Computed values

HSE run on B-substituted wurtzite GaN (8.33% cation-site substitution), stress-free, Ga44B4N48 SQS supercell, one configuration (remark: not checked against measurements) finished: piezoelectric coupling coefficient k_t^2 = 0.9 %
RPBE run on Si2H6 at bare θ-TaN(0001) with Ta termination, molecular adsorbate, areal density 1.12 nm⁻² (remark: the same calculation in r2SCAN+rVV10 missed its lab check; partly dissociated, with a bond stretched by over 18%; the surface is metastable, as it has a lower form; at best metastable, as a reacted form is lower in r2SCAN+rVV10) finished: adsorption energy E_ads (negative = exothermic) = -4.33 eV